Simulation summary

compound, system, method, longitudinal sound speed along c at open circuit [km/s]
wurtzite-type AlN with zinc substituted on 12.5% and tungsten on 4.17% of the cation sites, "fully relaxed, single Al40Zn6W2N48 SQS", r2SCAN, 9.26